Relaxed structures from a DFT study of the gas-phase abstraction Ga(CH3)3 + O → Ga(CH2)(CH3)2 + OH

They can include metastable forms and fragments. Learned potentials proposed many of the starting structures.

The products' complex (3 C, 1 Ga, 9 H and 1 O atoms, triplet), relaxed in ωB97X-D3(BJ):
14
pbc="F F F"
Ga -0.535 0.256 0.31
C -1.821 -1.153 -0.087
H -2.069 -1.961 0.613
H -0.495 -0.2 2.634
H -2.41 -1.189 -1.012
C 0.001 1.745 -0.845
H 0.12 1.43 -1.892
H -0.77 2.533 -0.816
H 0.946 2.187 -0.496
C 1.716 -0.985 -0.107
H 1.343 -1.927 0.303
H 1.745 -0.854 -1.192
H 2.319 -0.335 0.53
O -0.09 0.454 2.056

The reactants' complex (3 C, 1 Ga, 9 H and 1 O atoms, triplet), relaxed in ωB97X-D3(BJ):
14
pbc="F F F"
Ga -0.604 -0.044 0.364
C 0.277 -1.629 1.124
H 0.762 -1.399 2.084
H 1.033 -2.03 0.432
H -0.471 -2.419 1.302
C -1.383 0.223 -1.42
H -2.352 -0.298 -1.484
H -1.559 1.29 -1.626
H -0.727 -0.184 -2.205
C 1.475 1.285 -0.032
H 1.852 0.644 -0.834
H 0.988 2.227 -0.294
H 1.9 1.183 0.969
O -1.192 1.15 1.618
